r2SCAN + T-matrix and Boltzmann transport run on beta-CSi, iron on the carbon site, 1 × 10²⁰ defects per cm³ in the +2 charge state, 2 unpaired spins each, iron displaced to an interstitial-like position next to its vacated site, excluding scattering by free carriers (remark: this method missed its lab check on dopants that give free carriers; the defect's scattering is probably a little low; leaves out scattering by the defect's spin or reorientation; may not be converged in the phonon mesh) finished: lattice thermal conductivity at 200 K = 278 W/(m K), lattice thermal conductivity at 400 K = 154 W/(m K), lattice thermal conductivity at 600 K = 112 W/(m K)